Computed values

rev-vdW-DF2 gives Rh(Me-amd)(CO)2 adsorbed on Rh(111) precovered with 15.9 Zn per nm² (1.57 nm² cell, Me-amd: N,N'-dimethylacetamidinate) a shortest adsorbate-to-substrate Rh–Zn bond distance of 2.63 Å, a shortest adsorbate-to-substrate N–Zn bond distance of 2.18 Å, a r_max(Rh–N), adsorbate-internal bonds of 2.21 Å, a r_max(C–N), adsorbate-internal bonds of 1.47 Å, a C-C bond length of the adsorbed species of 1.50 Å and a r_max(Rh–C), adsorbate-internal bonds of 1.91 Å.